r2SCAN ΔSCF gives an O atom (of a hydroxyl; neighbours Zn at 2.07 Å (which has 5 O), In at 2.09 Å (4 O); H at 0.968 Å; 0.97 Å from the defect) at an O vacancy holding two H (charge +2; as one H on metal and a hydroxyl; the missing O was bonded to 2 In, 1 Ga and 1 Zn; nearest metals Zn at 2.0 Å, Ga at 2.1 Å, In at 2.6 Å, In at 2.7 Å and Ga at 3.3 Å) in underdense amorphous InGaZnO4 of density 4.75 g/cm³ (remark: a learned potential made the glass; without the cell's charged background, about 0.2 eV higher per unit of positive charge) a core-level O 1s binding-energy shift (relative to its element's mean in the defect-free film) of 1.90 eV.